Computed values

Compound; Case; Method; Remark; Result
clean (100)-oriented TiN surface; "N atom (in H3N2; bonded to H and N, and to Ti of the surface) of the adsorbed product of the step N2H4 → NHNH2* + H* (N2H4 dissociates at a bond to H), coverage = 0.86/nm2"; r2SCAN+rVV10; "the program warned about the relaxation's electronic state; the product may have lower forms"; "bond length N-H 1.02 Å; bond length N-N 1.45 Å; bond length N-Ti (to the surface) 2.01 Å; height above the adsorbate-free surface's top heavy atom 2.0 Å"
hydroxylated (001) face of anatase-phase TiO₂ bearing 4.7 terminal OH groups per square nanometer; "N atom (in C8H25N4Ti; bonded to H, 2 C and Ti; donating an H bond to O) of reacted Ti(NMe2)4 (turned into C8H25N4Ti (with H from the slab, on O)), coverage = 0.78/nm2"; r2SCAN+rVV10; "the real surface's full reconstruction is left out; other products may be lower"; "bond length N-H 1.03 Å; shortest bond length N-C 1.47 Å; longest bond length N-C 1.48 Å; bond length N-Ti 2.21 Å; hydrogen-bond length from H to its acceptor (donated to O) 1.95 Å; height above the adsorbate-free surface's top heavy atom 2.1 Å"
β-Si₃N₄(0001) (6.0 NH₂/nm², 6.0 NH/nm²); "surface N atom (bonded to 2 H and Si, and to Fe of the adsorbate; donating an H bond to N; level with the adsorbate-free surface's top heavy atom) beside the adsorbed product of the step Fe(CO)5 → Fe(CO)4* + CO, coverage = 0.67/nm2"; r2SCAN+rVV10; the product may have lower forms; "bond length N-H 1.02 Å; bond length N-Si 1.79 Å; bond length N-Fe (to the adsorbate) 2.09 Å; hydrogen-bond length from H to its acceptor (donated to N) 1.98 Å"
Si(100)-(2×1) with every dimer capped by one OH and one H, the OH groups aligned on one side of the row; "N atom (in a molecule with no bond to the surface; bonded to H, C and N; donating an H bond to O) of intact adsorbed 1,2,4-triazole, coverage = 0.85/nm2"; r2SCAN+rVV10; the surface is metastable, as it has a lower form; "bond length N-H 1.03 Å; bond length N-C 1.34 Å; bond length N-N 1.35 Å; hydrogen-bond length from H to its acceptor (donated to O) 1.79 Å; height above the adsorbate-free surface's top heavy atom 1.4 Å"